r2SCAN+rVV10 gives the point defect C(i) in gamma-indium monoselenide a net atomic charge of C from Bader analysis, defect charge state +1 of -1.07 e and a net atomic charge of C from Bader analysis, defect charge state -1 of -1.18 e.